DFT results

Fe6RuRh (space group Pmma) / r2SCAN meta-GGA / density 9.07 g/cm3 / energy above the convex hull of competing phases 86 meV/atom / energy of cohesion 4.96 eV/atom / electronic density of states at the Fermi level N(E_F) 0.73 per eV per atom
Li2La8Si6O25 (space group P3) / r2SCAN meta-GGA / density 4.96 g/cm3 / energy above the convex hull of competing phases 29 meV/atom / energy of cohesion 6.68 eV/atom
Ba4Zn4Ge19 (space group R3c) / r2SCAN meta-GGA / density 5.82 g/cm3 / energy above the convex hull of competing phases -25 meV/atom / energy of cohesion 3.60 eV/atom
ordered Hf0.5Ti0.5O2 (space group C2/c) / r2SCAN meta-GGA / density 7.66 g/cm3 / energy above the convex hull of competing phases 6 meV/atom / energy of cohesion 7.29 eV/atom; vs observed: Hf0.5Ti0.5O2 (Pbcn): density 7.21 g/cm³
PtCuBe4 (space group F-43m) / MS2 / density 8.79 g/cm3 / electronic density of states at the Fermi level N(E_F) 0.22 per eV per atom
NiRhAl2 (space group P4/mmm) / r2SCAN+rVV10 / density 7.20 g/cm3 / energy above the convex hull of competing phases 25 meV/atom / energy of cohesion 5.44 eV/atom / electronic density of states at the Fermi level N(E_F) 0.39 per eV per atom
Sc5Ti4N6 (space group P-1) / r2SCAN meta-GGA / density 4.32 g/cm3 / energy of cohesion 6.20 eV/atom / electronic density of states at the Fermi level N(E_F) 0.428 per eV per atom
LaTaSiO6 (space group P312) / r2SCAN meta-GGA / density 6.49 g/cm3 / energy of cohesion 6.99 eV/atom
Pd13Tl2 (space group Fmmm) / r2SCAN meta-GGA / density 12.50 g/cm3 / energy above the convex hull of competing phases 55 meV/atom / energy of cohesion 3.91 eV/atom / electronic density of states at the Fermi level N(E_F) 1.12 per eV per atom
Zr24IrO47 (space group P1) / DFT (PBEsol) / density 6.16 g/cm3 / energy above the convex hull of competing phases 71 meV/atom
Tl3Ta24S16 (space group P-1) / r2SCAN meta-GGA / density 10.69 g/cm3 / energy above the convex hull of competing phases 37 meV/atom / energy of cohesion 6.47 eV/atom / electronic density of states at the Fermi level N(E_F) 0.19 per eV per atom
CsNbTeO6 (space group Ima2) / r2SCAN meta-GGA / density 5.39 g/cm3 / energy above the convex hull of competing phases -75 meV/atom / energy of cohesion 5.02 eV/atom
Zr3S4 (space group Cmmm) / r2SCAN+rVV10 / density 4.90 g/cm3 / energy above the convex hull of competing phases 55 meV/atom / energy of cohesion 6.16 eV/atom / electronic density of states at the Fermi level N(E_F) 0.47 per eV per atom
B11 TiAu (space group P4/nmm) / r2SCAN meta-GGA / density 12.08 g/cm3 / energy above the convex hull of competing phases 6 meV/atom / energy of cohesion 4.52 eV/atom / electronic density of states at the Fermi level N(E_F) 0.51 per eV per atom
Tl4PbTe3 (space group I4/mcm) / r2SCAN+rVV10 / density 9.05 g/cm3 / energy above the convex hull of competing phases -15 meV/atom / energy of cohesion 2.90 eV/atom; vs observed: density 9.161 g/cm³ (tetragonal, calculated from measured lattice parameters, X-ray)
Rh2ZnTe (space group P4/nmm) / r2SCAN meta-GGA / density 8.49 g/cm3 / energy above the convex hull of competing phases 29 meV/atom / energy of cohesion 4.04 eV/atom / electronic density of states at the Fermi level N(E_F) 0.32 per eV per atom
magnesium nitride (Mg3N2) (space group R-3c), spin-paired calculation / r2SCAN meta-GGA / density 2.80 g/cm3 / energy of cohesion 3.81 eV/atom; vs observed: Mg3N2 (Ia-3): density 2.71 g/cm³ (specific gravity), cohesive energy 442.96 kcal/mol (enthalpy of atomisation at 298.15 K)
Ni12Cu2Al13Ge2 (space group P-3m1) / r2SCAN meta-GGA / density 6.23 g/cm3 / energy above the convex hull of competing phases 35 meV/atom / energy of cohesion 4.62 eV/atom / electronic density of states at the Fermi level N(E_F) 0.28 per eV per atom
Ru5Os3PdPt (space group R3m) / HSE06+D3 / density 17.17 g/cm3 / energy above the convex hull of competing phases 29 meV/atom
CsAcS2 (space group P63/mmc) / r2SCAN meta-GGA / density 5.00 g/cm3 / energy above the convex hull of competing phases -132 meV/atom / energy of cohesion 4.71 eV/atom
ScCoSi (space group Pnma) / DFT (PBEsol) / density 5.16 g/cm3 / electronic density of states at the Fermi level N(E_F) 0.50 per eV per atom
BaCo3O6 (space group Cmcm) / r2SCAN+rVV10 / density 5.46 g/cm3 / energy above the convex hull of competing phases -17 meV/atom / energy of cohesion 5.20 eV/atom / electronic density of states at the Fermi level N(E_F) 0.21 per eV per atom
Zr3TiSn4O12 (space group R-3) / r2SCAN meta-GGA / density 4.65 g/cm3 / energy above the convex hull of competing phases 113 meV/atom / energy of cohesion 6.07 eV/atom
MoGe2 (space group Fddd) / r2SCAN meta-GGA / density 8.72 g/cm3 / energy above the convex hull of competing phases 149 meV/atom / energy of cohesion 4.46 eV/atom / electronic density of states at the Fermi level N(E_F) 0.08 per eV per atom; vs observed: MoGe2 (β, MoSi2 type, I4/mmm): density 8.91 g/cm³ (X-ray)